Computed values

DFT-r2SCAN predicts that Mn<sub>4</sub>HfSc (F-43m) has an interband part of Im ε(ω) at a photon energy of 3 eV of 16 and an interband part of Im ε(ω) at a photon energy of 5 eV of 8.5.